Computed values

At the DFT-HSE06 level, Y<sub>5</sub>Ti<sub>3</sub>N<sub>8</sub> in R-3m, No. 166 (+0.8% [1-100] uniaxial strain) shows an electronic density of states near the Fermi level (within about 0.4 eV) of 0.223 states/eV per atom, an E(ε) − E(0) of 0.877 meV atom⁻¹ and a longitudinal stress in uniaxial tension (+) or compression (−) of 2.839 GPa. At the DFT-r2SCAN level, Sc6NiPt3Cu6 in P-6 (at 1.5 GPa) shows a unit-cell edge length a of 6.573 Å, a c of 7.076 Å, a theoretical density of 8.121 g/cm³, an avg. NN distance r<sub>NN</sub> of 2.602 Å, a minimum distance from Cu to its nearest neighbors of 2.493 Å and a longest Cu–X distance (X = first-shell neighbor) of 3.157 Å. At the HSE12s level, TiIrSi in Pnma shows an electronic density of states near the Fermi level (within about 0.4 eV) of 0.507 states/eV per atom. At the DFT-HSE06 level, Y<sub>2</sub>CoPt in P4/mmm, No. 123 shows a theoretical band gap E<sub>g</sub> of 0.0 eV.